LaY2B6 in R-3m, rhombohedral
functional: LDA (VWN)
remark: doubtful: it includes the strain energy of another functional's geometry
enthalpy of mixing ΔH_mix from the P6/mmm end members YB2 and LaB2: 52.19 meV/atom